Simulation summary

Within r²SCAN on HSE06 geometries, the point defect Ag_{Sn} in rutile stannic oxide (P4_2/mnm) (charge -1, spin 1, about D2h symmetry, nucleus: Sn with 6 O at 2.02 to 2.08 Å, 3.71 Å from the atom with the most spin, mean of 4 alike) (remark: the isotropic part lacks core polarization) is found to have an a_iso(¹¹⁹Sn) of 12.7 MHz and an axial component b of the tin-119 hyperfine tensor (A∥ = A_iso + 2b) of -2.27 MHz.
Within r²SCAN on HSE06 geometries, Sn on Hf's site next to interstitial Cu in monoclinic HfO2 (P21/c) (charge +2, spin 1/2, about C1 symmetry, nucleus: Sn with 7 O at 2.03 to 2.37 Å and 1 Cu at 2.53 Å, part of the defect, 2.53 Å from the atom with the most spin) (remark: the isotropic part lacks core polarization) is found to have an a_iso(¹¹⁹Sn) of 32.2 MHz and an axial component b of the tin-119 hyperfine tensor (A∥ = A_iso + 2b) of -1.32 MHz.
Within DD-PBE0 on HSE06 geometries, the (Sn_{Ga}–Vac_{Ga}) defect complex in zinc-blende gallium(III) arsenide (F-43m) (charge -1, spin 1/2, about C1 symmetry, nucleus: Sn with 4 As at 2.58 to 2.61 Å, part of the defect, 4.6 Å from the atom with the most spin) (remark: probably depends on the cell's size; sensitive to the k-mesh; rough, as it's sensitive to the k-mesh; the isotropic part lacks core polarization) is found to have an a_iso(¹¹⁹Sn) of 5.74 MHz and an axial component b of the tin-119 hyperfine tensor (A∥ = A_iso + 2b) of -1.29 MHz.